Calculated properties

## niobium(III) nitride (space group No. 187), indium diffusing interstitially
r2SCAN results
QTAIM charge of In in the ground-state configuration: 0.67 e
In magnetic moment in the lowest-energy configuration: 0 μB
defect relaxation volume in the ground state: 30.8 Å³
shortest In-N distance in the lowest-energy state: 2.12 angstrom
shortest In-Nb distance in the lowest-energy state: 2.31 angstrom

## ZrC (space group Fm-3m), In migration by the interstitial mechanism
r2SCAN results
net Bader charge of the In atom in the transition state: 0.62 e
magnetic moment of In at the transition state: 0 μB
relaxation volume ΔV_rel at the transition state: 29.3 Å³
shortest In-C interatomic distance at the saddle point: 2.00 angstrom
shortest In-Zr interatomic distance at the saddle point: 2.36 angstrom

## titanium monosilicide (space group No. 62), vacancy-mediated indium diffusion, substituting for Si, with an Si vacancy partner, cell setting b < c < a
r2SCAN results
net Bader charge of the In atom in the transition state: -0.76 e
magnetic moment of In at the transition state: 0 μB
relaxation volume ΔV_rel at the transition state: 15.8 Å³
shortest In-Si interatomic distance at the saddle point: 2.52 angstrom
shortest In-Ti interatomic distance at the saddle point: 2.63 angstrom

## indium monophosphide, bismuth replacing indium (Bi_In), charge +2, atom: In with 4 P at 2.54 to 2.62 Å, 4.2 Å from the defect
r2SCAN results
ground-state Bader charge of In: 0.82 e
In Bader charge variation ΔQ with respect to the perfect lattice: 0.00 e